Computed values

Task: estimate the transition-state theory on optB88-vdW//r²SCAN+rVV10 result for tricarbonyl(trimethylenemethane)ruthenium adsorbed on a full inhibitor layer of butanoic acid (bound by nPrCOOH + OH* → C4H7O2* + H2O; 0.7 per nm²) on methylated amorphous SiO2 (a model of SiOCH), with 2.8 Si-CH3 and 1.4 OH per nm² (1.45 nm² cell) (remark: not checked against measurements; one patch of a glass that a learned potential made; the slab may have a lower form; with estimated vibrations).
Answer: log10 of the rate constant of molecular desorption in s⁻¹ (150 °C) 10.2, log10 of the rate constant of molecular desorption in s⁻¹ (250 °C) 11.6 and log10 of the rate constant of molecular desorption in s⁻¹ (350 °C) 12.5